First-principles data

crystal  system  functional  remark  ΔE(free molecule + empty glass → pre-reaction complex) [eV]
glassy phosphosilicate network of composition Si₃₂P₄O₇₄ with 0.125 P atoms per Si  reaction P=O + H2 → P(H)-OH of one molecule with one P=O bond, at one representative 1.45 Å bond, attacked P with P–O bond lengths of 1.45, 1.55, 1.58 and 1.58 Å, double-bonded O bound to 1 P  r²SCAN on r²SCAN+rVV10 geometries  not checked against measurements; the glass is a bond-switching model  -0.04
amorphous Ta2O5  reaction Ta-O + HBr → Ta-Br + H-O of one molecule with one Ta-O bond, at one 1.93 Å bond picked as typical, with the attacked Ta bonded to 5 O, and the leaving O to 2 Ta at an angle of 135° to the bond  r²SCAN on r²SCAN+rVV10 geometries  not checked against measurements; a learned potential made the glass; other bonds change too; the search is unsure in glasses with a metal; includes a lasting rearrangement of the glass  3.10
InGaZnO₄ in non-crystalline form  reaction Ga-O + NH3 → Ga-NH2 + H-O of one molecule with one Ga-O bond, one representative site: d(Ga–O) = 1.84 Å, attacked Ga neighbors 4 O, leaving O neighbors 2 Ga + 1 Zn, ∠Ga–O–X = 111°, 113° from this bond  r²SCAN on r²SCAN+rVV10 geometries  not checked against measurements; a learned potential made the glass; other bonds change too; the search is unsure in glasses with a metal  1.38
GeSe₂ in non-crystalline form  reaction Ge-Se + HBr → Ge-Br + H-Se of one molecule with one Ge-Se bond, for one 2.5 Å Ge–Se bond chosen for its low-energy transition state, attacked Ge coordinated by 3 Se, leaving Se by 2 Ge, Ge–Se–Ge angle 93°  rev-vdW-DF2 on r²SCAN+rVV10 geometries  not checked against measurements; a learned potential made the glass  -0.48
Hf₂Si₂O₅N₂ in non-crystalline form  reaction Hf-O + NH3 → Hf-NH2 + H-O of one molecule with one Hf-O bond, at one 2.24 Å bond chosen for a low-lying TS, where the attacked Hf has 6 O neighbors and the leaving O has 1 Si and 2 Hf, at 98° and 142° to the bond  r²SCAN+rVV10  not checked against measurements; a learned potential made the glass; other bonds change too; the search is unsure in glasses with a metal; includes a lasting rearrangement of the glass  -0.66
SiOₓ glass (x = 1.5, simulated as Si₄₄O₆₆)  reaction Si-Si + HCl → Si-Cl + H-Si of one molecule with one Si-Si bond, one 2.42 Å Si–Si bond chosen for a low-energy product, attacked Si bonded to 2 O and 2 Si, leaving Si bonded to 2 O and 2 Si at 102°, 111° and 117° to the bond  rev-vdW-DF2 on r²SCAN+rVV10 geometries  not checked against measurements; the glass is a bond-switching model  -0.15
amorphous Si:H at 10 at.% H concentration (cell composition H₁₂Si₁₀₈)  reaction Si-H + H2S → Si-SH + H2 of one molecule with one Si-H bond, low-product site with a 1.5 Å Si–H bond, target Si bound to 1 H and 3 Si, leaving H bound to 1 Si  PBE0-D3(BJ) on r²SCAN+rVV10 geometries  not checked against measurements; a learned potential made the glass; other bonds change too; some cells of the glass have a lower form  -0.59
amorphous silicon oxycarbide with 9% C and no H (modelled as Si42C10O64)  reaction Si-C + H2S → Si-SH + H-C of one molecule with one Si-C bond, at one 1.97 Å bond picked for a low product, with the attacked Si bonded to 3 O and 1 C, and the leaving C to 4 Si at angles of 100°, 110° and 111° to the bond  PBE0-D3(BJ) on r²SCAN+rVV10 geometries  not checked against measurements; the glass is a bond-switching model  -0.48
CaMgSi₂O₆ in non-crystalline form  reaction Si-O + HF → Si-F + H-O of one molecule with one Si-O bond, attack on Si bonded to 4 O, cleaving one typical 1.65 Å bond to O that bridges 2 Si at 121°  r²SCAN on r²SCAN+rVV10 geometries  not checked against measurements; a learned potential made the glass; other bonds change too; the search is unsure in glasses with a metal  -0.65
amorphous LaAlO3  reaction Al-O + NH3 → Al-NH2 + H-O of one molecule with one Al-O bond, at one 1.78 Å bond picked for a low transition state and for a low product, with the attacked Al bonded to 4 O, and the leaving O to 3 Al and 1 La at angles of 91°, 92° and 175° to the bond  rev-vdW-DF2 on r²SCAN+rVV10 geometries  not checked against measurements; a learned potential made the glass; the search is unsure in glasses with a metal  -0.72
amorphous porous organosilicate (SiCOH) with a 2:3 molar ratio of methyl groups to silicon (Si₂₇C₁₈O₄₅H₅₄ structural model)  reaction Si-O + CH3OH → Si-OCH3 + H-O of one molecule with one Si-O bond, for a single site chosen for its low-energy product, bond length 1.63 Å, the Si under attack bound to 3 O and 1 C and the departing O to 2 Si at 138° to that bond  r²SCAN on r²SCAN+rVV10 geometries  not checked against measurements; the glass is a bond-switching model  -0.23
borophosphosilicate glass with three B and two P to 14 Si (modelled as Si28B6P4O75)  reaction P-O + CH3OH → P-OCH3 + H-O of one molecule with one P-O bond, at one 1.58 Å bond picked for a low transition state, with the attacked P bonded to 4 O, and the leaving O to 1 P and 1 Si at an angle of 137° to the bond  r²SCAN+rVV10  not checked against measurements; the glass is a bond-switching model  -0.67